{"compound": "an isolated pair of neutral Mn and Ge atoms", "system": "lowest electronic state found, relative to the separate atoms", "method": "scalar-relativistic CCSD(T)", "remark": "not checked against measurements", "V(r = 1.8 Å) [eV]": 1.801, "V(r = 2 Å) [eV]": -0.199, "V(r = 2.2 Å) [eV]": -1.002}
{"compound": "monolayer MoS2, with one top S in 16 missing", "system": "etch step HCl(g) → Cl (on 1 Mo) + H (on 2 Mo) (HCl splitting its H-Cl bond, starting over Mo and S), 1.40 nm² cell", "method": "r2SCAN+rVV10", "remark": "not checked against measurements", "activation barrier relative to the adsorbed state [eV]": 0.70, "E_TS relative to the separated reactants [eV]": 0.46, "reverse activation barrier, E_a,rev [eV]": 0.52, "maximum energy climb along the reaction path, from any state to a later one [eV]": 0.70}
{"compound": "CH₃CHCH* → CH₂CHCH* + H* on the Si-terminated tetragonal MoSi₂(112) surface", "method": "rev-vdW-DF2", "transition-state C–H bond length for the bond being broken [angstrom]": 1.58, "magnitude of the imaginary vibrational wavenumber at the saddle point, slab kept rigid [cm^-1]": 767, "net adsorbate charge at the transition state from Bader analysis [e]": -1.18, "ΔZPE‡ (forward) [eV]": -0.15}
{"compound": "amorphous indium-zinc oxide (1:5 In:Zn)", "system": "Zn atom (bonded to 4 O; 2.90 Å from the defect) at interstitial H (charge -1; as H on metal; nearest metals Zn at 1.6 Å, Zn at 1.9 Å, Zn at 2.4 Å, Zn at 2.4 Å and Zn at 2.9 Å)", "method": "r²SCAN", "remark": "such values missed their lab check; a learned potential made the glass; usually not the lowest form at this charge", "⁶⁷Zn C_Q [MHz]": -17.1, "quadrupole asymmetry parameter η": 0.82}
{"compound": "OH-terminated amorphous Al₂O₃ (7.2 OH nm⁻²)", "system": "reaction O-H* + MoCl5 → O-MoCl4* + HCl at a full inhibitor layer of pivalic acid (bound by tBuCOOH + OH* → C5H9O2* + H2O; 3.6 per nm²), 1.11 nm² cell, gas at 10 Pa", "method": "transition-state theory on optB88-vdW//r2SCAN+rVV10", "remark": "not checked against measurements; from a constrained structure, not a true saddle; one patch of a glass that a learned potential made; the slab has a lower form; with estimated vibrations", "log10 of the surface reaction rate constant relative to the adsorbed state, k in s⁻¹, T = 400 °C": -23.7}
{"compound": "aqueous-phase reaction of F⁻ with Ge(SiH₃)F₂-H (SiGe cluster model) that breaks the Ge-H bond", "system": "3 further explicit waters, etchant at 1 mol/L, an alternative to the lowest path found, associative path", "method": "PBE0-D3(BJ)/SMD//B3LYP-D4", "remark": "this method missed its lab check; rough, as a constrained structure stands in for a saddle; ωB97M-V's barriers for Ge and SiGe are far above those from measured etch rates", "largest free energy barrier at 25 °C measured from the reactants or any preceding minimum [kJ mol⁻¹]": 134.2}
{"compound": "WO₃", "space_group": "P2₁/c", "system": "B_O, on the 4e site with 2 W neighbours at a mean 1.91 Å", "method": "r²SCAN", "B–O nearest-neighbour bond length for charge +5 [angstrom]": 1.35, "boron displacement from the lattice site in the +5 charge state [angstrom]": 1.60}
{"compound": "Si₂H₆(ads) → SiH₃SiH₂(ads) + H(ads) on Mo(110) at a N(CH₃)₂ precoverage of 4.5 nm⁻²", "system": "1.12 nm² cell", "method": "r2SCAN+rVV10//rev-vdW-DF2", "remark": "not checked against measurements; it may split as it lands; the layer rearranges into a higher form than its reference, and a lower one may exist; an adsorbed state may be short-lived", "energy change of the surface reaction, each species adsorbed on its own [eV]": -2.16}
{"compound": "amorphous indium tin oxide (In:Sn = 9:1 in atomic ratio) with interstitial hydrogen", "system": "153-atom sample no. 5", "method": "r2SCAN + transition-state theory", "remark": "a learned potential made the glass; not checked against measurements", "isotope ratio of diffusion coefficients D_H/D_D at T = 100 °C": 1.2, "isotope ratio of diffusion coefficients D_H/D_D at T = 200 °C": 1.2, "isotope ratio of diffusion coefficients D_H/D_D at T = 300 °C": 1.3, "isotope ratio of diffusion coefficients D_H/D_D at T = 400 °C": 1.3}
{"compound": "SiOCN glass (H atomic fraction 11%, model stoichiometry Si₄₀O₄₀N₁₈C₁₀H₁₄)", "system": "reaction Si-C + NH3 → Si-NH2 + H-C of one molecule with one Si-C bond, at one 1.98 Å bond picked for a low transition state and for a low product, with the attacked Si bonded to 2 O, 1 N and 1 C, and the leaving C to 2 H and 2 Si at angles of 97°, 109° and 140° to the bond", "method": "r2SCAN+rVV10", "remark": "the glass is a bond-switching model; rough, as the saddle's unstable mode wasn't resolved", "ZPE correction to the TS energy (relative to the gas-phase molecule and the empty glass) [eV]": 0.09}
{"compound": "gaseous TiCl(NMe2)⁻", "system": "doublet, anion of: chloro(dimethylamido)titanium", "method": "ωB97X-D3(BJ)", "remark": "a ground state's spin is unsure", "zero-point energy [eV]": 2.216}
{"compound": "the gas-phase dissociation SiH3(CH2Ph) → SiH3 + CH2Ph", "method": "r2SCAN-D4//ωB97X-D3(BJ)", "remark": "not checked against measurements", "ΔE_diss(0 K) [eV]": 2.84}
{"compound": "CH₃C(C)O(a) → CH₃CO(a) + C(a) on the rhodium (111) surface", "method": "RPBE//rev-vdW-DF2", "remark": "not checked against measurements", "energy change of the surface reaction, each species adsorbed on its own [eV]": -0.11}
{"compound": "hydroxylated wurtzite ZnO(0001), with 5.6 bridging OH per nm²", "system": "surface Zn atom (bonded to 3 O, and to O of the adsorbate; 1.3 Å below the adsorbate-free surface's top heavy atom; Zn-O 1.96 to 2.00 Å, Zn-adsorbate O 1.93 Å) beside intact adsorbed acetic acid, coverage 0.92 per nm²", "method": "r2SCAN ΔSCF on r2SCAN+rVV10 geometries", "remark": "the slab has an unscreened polarization field; the slab's own field lowers the top's lines by roughly 0.2 eV against the substrate's; at best metastable, as a reacted form is lower; a bond of the surface opens", "zinc 2p3/2 core-electron binding energy shift (ΔCEBE) from the same level in the substrate [eV]": -0.18, "initial-state term of ΔE_B(Zn 2p3/2) relative to the substrate line [eV]": -0.34}
{"compound": "a-In–Ga–Zn–O with cation ratio In:Ga:Zn = 2:1:3", "system": "O atom (bonded to 2 Ga and 1 Zn at 1.84 to 2.05 Å), defect-free, quenched sample 2", "method": "r²SCAN", "remark": "such values missed their lab check; a learned potential made the glass", "nuclear quadrupole coupling constant C_Q of ¹⁷O [MHz]": -4.27, "quadrupole asymmetry parameter η": 0.87}
{"compound": "gas-phase reaction Al(CH3CH(CH2)CH3)2Br → Al(CH3CH(CH2)CH3)Br + CH3CH(CH2)CH3", "method": "a collision-limit estimate on PBE0-D3(BJ) with Lindemann falloff", "remark": "not checked against measurements", "decadic logarithm of the maximum rate coefficient in s⁻¹ at 300 °C in 100 Pa of N₂": -7.6}